Calculated properties

1. MoS3SeW [P3m1], -1.5% [1-100] uniaxial strain: GFN1-xTB (tight binding) volume per atom 17.6 Å3/atom
2. HfO4Zr [P-4m2]: HSE03 theoretical minimum direct band gap 5.705 eV
3. CdFeNbO5 [C2/c]: r²SCAN net magnetization 0.00 μB per atom
4. O6Si2Sn [C222]: optB88-vdW average electron effective mass 0.62 mₑ
5. CuNiPt [P3m1]: MACE-MPA-0 (machine-learned potential) wavenumber of the lowest-lying optical phonon at the Brillouin zone centre (negative if imaginary) 80.85 cm^-1
6. Al3N4Sc [Pm-3m], +1% [110] uniaxial strain: PET-MAD-S 1.6 (machine-learned potential) wavenumber of the lowest-lying optical phonon at the Brillouin zone centre (negative if imaginary) 265.4 cm^-1
7. CTaV [P-3m1], fixed TaNbC cell: SCAN density of states N(E) averaged over approximately EF ± 0.2 eV 0.415 states/eV per atom
8. Ge2Ti2Te5 [P-3m1]: rev-vdW-DF2 density of states N(E) averaged over approximately EF ± 0.2 eV 0.734 states/eV per atom